When interstitial Si in alpha-quartz SiO2 in P3221 (charge +1, spin 1/2, about C1 symmetry, nucleus: O with 2 Si at 1.61 to 1.63 Å, 1.61 Å from the atom with the most spin) is calculated with r2SCAN on HSE06 geometries (remark: the state is in doubt), the oxygen-17 quadrupole coupling constant (QCC) is -4.10 MHz and the local spin population from Voronoi analysis is 0.071 electrons.
We ran ωB97M-V//ωB97X-D3(BJ) on the gas-phase abstraction Ru(C2H5)Cp(CO)2 + CH3 → Ru(C2H4)Cp(CO)2 + CH4 (remark: this method missed its lab check on transition metals' reaction enthalpies) and found that its enthalpy of reaction at 298 K is -55.9 kJ mol⁻¹, its ΔG_rxn (100 °C, 1 bar) is -57.2 kJ mol⁻¹, its ΔG_rxn (200 °C, 1 bar) is -57.5 kJ mol⁻¹, its ΔG_rxn (300 °C, 1 bar) is -57.8 kJ mol⁻¹ and its ΔG_rxn (400 °C, 1 bar) is -58.0 kJ mol⁻¹.
We ran ωB97M-V//r2SCAN+rVV10 on the reaction N-AlMeCl* + NH3 → N-AlCl(NH2)* + CH4 (co-reactant's ligand exchange; following N-H* + AlMe2Cl → N-AlMeCl* + CH4; the grafted Al is bonded to one N and one NH2 of the surface) on AlN(10-10), outermost Al atoms each bonded to one NH2, outermost N atoms each bonded to one H (0.93 nm² cell) (remark: not checked against measurements) and found that its ΔE_ads before reaction (negative if bound) is -0.43 eV, its ΔE_rxn from the separated reactants to the separated products is -1.04 eV, its energy of reaction from isolated reactants to isolated products, at the best site identified is -1.09 eV, its E(adsorbed products) − E(separated reactants), before desorption is -1.28 eV and its desorption energy of the gas-phase product is 0.24 eV.
We ran rev-vdW-DF2 on RuO2* on CO-precovered Ru(0001), 7.9 CO nm⁻² (1.02 nm² cell) (remark: this method missed its lab check on clean surfaces) and found that its adsorption energy E_ads (negative = bound) is -4.55 eV and its E_ads − E_ads(clean surface), positive if weaker is 0.48 eV.
We ran optB86b-vdW on r2SCAN geometries on interstitial Al in TiB2 in P6/mmm (remark: not checked against measurements; may not be converged with the cell's size; it pushes an atom of B off its site) and found that its heat of solution of Al from bulk aluminum is 9.25 eV.
We ran r2SCAN meta-GGA on P on the Mo site at the (114)[1-10] symmetric tilt grain boundary in C11b MoSi2 (one solute atom per 0.81 nm²) (remark: not checked against measurements; a lower, rearranged form isn't counted; the host has moments that may be an artifact; the fracture surfaces are metastable) and found that its solute-induced change in the work of separation per solute atom in the Rice-Wang model, lowest-energy site on either fracture surface (negative = embrittling) is -3.97 eV, its change in work of separation per unit area (solute at its most stable site on either fracture surface) is -0.78 J/m^2 and its E_seg^FS (substitutional in bulk MoSi2 → lowest-energy site on either fracture surface, negative = bound) is -6.79 eV.
We ran HSE06 hybrid DFT on calcium- and silicon-codoped wurtzite AlN, with 25% and 25% of cation sites occupied, respectively (stress-free, one quasi-random Al24Ca12Si12N48 cell, single domain) (remark: not checked against measurements; functionals disagree widely) and found that its piezoelectric stress constant e33 is 0.95 C m⁻².
We ran PW6B95-D3(BJ)//ωB97X-D3(BJ) (ωB97X-V for some structures) on the gas-phase oxidative addition Ru(PhEt) + CH3OH → RuH(CH3O)(PhEt) (PhEt: ethylbenzene) (remark: the same calculation in ωB97M-V missed its lab check on activation energies) and found that its activation enthalpy at 298 K relative to the separated reactants on the triplet surface is 31.8 kJ mol⁻¹.
When CH3CH2CH2CH3 adsorbed on Ir(111) is calculated with RPBE//rev-vdW-DF2 (remark: the same calculation in rev-vdW-DF2 missed its lab check), the adsorption energy E_ads (negative = bound) is 0.40 eV and the ΔE_f [CH4(g)/H2(g) reference] is 2.78 eV.
When the pure screw threading dislocation with b = [0001] in InN in P6_3mc (Burgers vector [0001], line along [0001], core structure: double 6 ring, with its middle columns unbonded, dipole array with cores 21 Å apart) is calculated with r2SCAN meta-GGA (remark: the same calculation in HSE06 missed its lab check; the cell has little or no gap, so it may not be converged; bands overlap or are partly filled), the energy of the highest occupied state above the bulk valence band maximum, for a bulk band gap of 0.08 eV is 0.72 eV and the E_LUMO − E_VBM(bulk) (bulk E_g = 0.08 eV) is 0.76 eV.
When an isolated pair of neutral Ti and Ni atoms (lowest electronic state found, spin-unrestricted) is calculated with scalar-relativistic LDA (remark: unlike r2SCAN's), the number of excess majority-spin electrons at a distance of 0.2 Å is 2.
When a recoiling C atom in C in Fd-3m (bonded to 4 C, 184-atom cell at 0 K, kicked along [-1 -0.48 0.9], 16° from pointing at a bonded neighbour, on a line that passes 0.4 Å from the C atom 1.5 Å ahead) is calculated with r2SCAN molecular dynamics (remark: not checked against measurements), the TDE for any surviving defect is 53.8 eV and the TDE for Frenkel pair production (PKA or any other atom) is 53.8 eV.
We ran r2SCAN meta-GGA on Co on Sc's site at the coherent twin boundary on (111) in Al3Sc in Pm-3m and found that its Bader charge of Co at the site nearest the fault plane is -1.89 e, its shortest interatomic distance from Co at the site adjacent to the fault plane (closest site) is 2.385 Å, its Bader charge on Co in the bulk-like region far from the fault is -2.36 e, its shortest interatomic distance to Co at a site far from the fault is 2.413 Å and its relaxation volume far from the fault is -7.7 Å³.
When V_O defect in amorphous In-Zn oxide, In/Zn = 5/1 (174-atom sample no. 7, Fermi level at the conduction band minimum, against ½O2) is calculated with HSE06 hybrid DFT (remark: a learned potential made the glass; not checked against measurements; the highest saddle's energy is only estimated; corrected for the glass's own relaxation), the E_f + E_m (lowest formation energy, long-range migration barrier), q = +2 is 1.71 eV.
We ran r2SCAN meta-GGA on monoclinic (P21/c) HfO2 with Si on 6.25% of the cation sites and Ce on 6.25% of the cation sites (stress-free, one quasi-random Hf28Si2Ce2O64 cell) (remark: not checked against measurements) and found that its shortest edge length of the pseudo-cubic unit cell is 5.131 Å, its b_pc (a_pc ≤ b_pc ≤ c_pc) is 5.135 Å and its longest pseudocubic lattice constant is 5.376 Å.
We ran RPBE ΔSCF on r2SCAN+rVV10 geometries on an O atom (bonded to C, and to Ti of the surface; O-C 1.18 Å, O-surface Ti 2.25 Å; one of 2 alike) of intact adsorbed tricarbonyl(1,3-cyclohexadiene)ruthenium on TiN(100) (clean surface) (coverage 0.86 per nm²) (remark: its lab check passed, but had no case like this) and found that its O 1s core-level binding energy (CLBE, Fermi-level reference, aligned to one measured peak) is 533.20 eV.